First-principles data

CoCuAl in I4mm, (110) surface, 10.0 Å film
functional: r2SCAN
average DOS within approximately ±0.2 eV of the Fermi level: 0.575 states/eV per atom

CaSrF4 in R-3m, No. 166, F_{i}[0] center, 24 atoms per supercell, pure elements as reference
functional: PBEsol
formation enthalpy: 0.76 eV

(11-20)-oriented Mg4SeTe3 surface in P3m1, No. 156, 11.3 Å thick layer
functional: PBE
specific surface energy: 0.28 J/m²

AuCuSb in Pmm2
functional: PBEsol
length of lattice vector a: 4.051 Å
unit-cell parameter b: 4.210 Å
unit cell dimension c: 6.441 Å

La8O4SeS7 in P1, No. 1
functional: PBEsol
enthalpy of mixing ΔH_mix from the P21/c end members La2OSe2 and La2OS2: 4.478 meV per atom

RuOCl2 in Immm, No. 71, isolated sheet, 2 ML
functional: PBE+D3(BJ)
calculated bandgap energy: 0.00 eV

(010)-oriented Pb3SSeTe surface in Imm2, No. 44, 12.6 Å thick layer
functional: HSE06@PBE
ionization energy: 4.86 eV

Cd2Zn2SeTe3 in R3m, (11-20) surface, 8.9 Å film
functional: PBE
specific surface energy: 0.21 J/m²

(101)-oriented bismuth oxyselenide surface in I4/mmm, No. 139, 3.7 Å thick layer
functional: HSE06@PBE
ionization energy: 5.61 eV
measured: Bi2O2Se (I4/mmm): ionisation energy 5.1 eV (n-type, valence band level)

CdPd15Si8 in Cm
functional: r2SCAN
average DOS within approximately ±0.4 eV of the Fermi level: 0.227 states/eV per atom

(11-20)-oriented Ga2AlN3 surface in P3m1, No. 156, 4.8 Å thick layer
functional: r2SCAN+rVV10
conduction band minimum below the vacuum level: 4.09 eV

W2Mo2S5Se3 in Cm, No. 8
functional: PBE+D3(BJ)
length of lattice vector a: 25.40 Å
unit-cell parameter b: 3.202 Å
unit cell dimension c: 5.536 Å

AsSbCl3I3 in P3, No. 143, isolated sheet, 1 layer thick
functional: HSE06
remark: doubtful
conduction band minimum below the vacuum level: 3.69 eV

CsScMoWO8 in P3m1
functional: RPBE
effective mass of electrons: 1.34 m_e

(100)-oriented CoPtNi surface in Imm2, No. 44, 5.3 Å thick layer
functional: PBE
average nearest-neighbour interatomic distance: 2.462 Å
distance between the top and bottom atomic planes of the slab: 3.796 Å
minimum nearest-neighbour distance: 2.440 Å

(100)-oriented InGa4 surface in P4/nbm, No. 125, 11.4 Å thick layer
functional: PBEsol
average DOS within approximately ±0.2 eV of the Fermi level: 0.421 states/eV per atom

Ga8Se5S3 in Cm, No. 8, V_{Se}[0] center (site 1 of 5), periodic cell with 32 atoms
functional: PBE+D3(BJ)
average outward displacement of the defect's nearest neighbors: -0.106 Å
maximum atomic displacement in the host lattice: 0.451 Å

(11-20)-oriented BeGePAs surface in R3m, No. 160, 9.5 Å thick layer
functional: LDA
ionization energy: 5.28 eV

H2FeSO5 in C2/c, No. 15, V_{O}[0] center (3-fold site), periodic cell with 36 atoms
functional: LDA
average outward displacement of the defect's nearest neighbors: -0.044 Å
maximum atomic displacement in the host lattice: 0.557 Å

ZrTiSiGe in P21/m
functional: PBEsol
length of lattice vector a: 5.189 Å
unit-cell parameter b: 3.703 Å
unit cell dimension c: 7.315 Å
ρ: 6.042 g/cc
average nearest-neighbour interatomic distance: 2.572 Å
conventional unit-cell parameter β: 110.3 deg

MgCd3O4 in Amm2, No. 38, La_{Mg} center, 1 of 4 replaced
functional: r2SCAN
length of lattice vector a: 3.610 Å
unit-cell parameter b: 8.645 Å
unit cell dimension c: 8.432 Å
average bond length at the dopant site (4 nearest neighbors): 2.297 Å
ΔV/V (per-atom volumes): 3.682 %

WMoVS6 in Cm, sheet, 1 layer
functional: rev-vdW-DF2
average DOS within approximately ±0.2 eV of the Fermi level: 0.448 states/eV per atom

SrHfZn4Sb4 in P2/m
functional: MACE-MPA-0 (machine-learned potential)
remark: doubtful: it relaxed to a cell whose proportions differ from the given one's by over 8%
ΔHf: -0.23 eV/atom

osmium monosilicide in R3, No. 146, V_{Si}[0] center (4-fold site), Si-rich chemical potentials, 32 atoms per supercell, biaxial ε∥ = +1% in (111)
functional: revTPSS
remark: doubtful: it includes the strain energy of another functional's geometry
formation enthalpy: 3.29 eV